First-principles data

* IrRh2NiAl4 [Pmm2, no. 25]: SevenNet-l3i5 (machine-learned potential) energy of formation -0.97 eV/atom
* Ti5ZrN6 [P-3m1, no. 164]: GGA-PBE (remark: doubtful) energy of formation -1.71 eV/atom
* Ge2HfSnO6 [P4/mmm, no. 123]: GGA-PBEsol energy of formation -1.61 eV/atom
* SnWO5 [I4mm, no. 107]: revPBE (remark: doubtful: it includes the strain energy of another functional's geometry) energy of formation -1.59 eV/atom
* Nb5As6 [P63/mcm]: optB88-vdW (remark: doubtful: it includes the strain energy of another functional's geometry) energy of formation -0.33 eV/atom
* Li2P3 [C2/m, no. 12]: DFT-LDA energy of formation -0.34 eV/atom
* TiW2N3 [I4/mmm, no. 139]: WC (remark: doubtful: it includes the strain energy of another functional's geometry) energy of formation -0.60 eV/atom
* NiW [Pmm2]: PET-OMat-S (machine-learned potential) energy of formation 0.08 eV/atom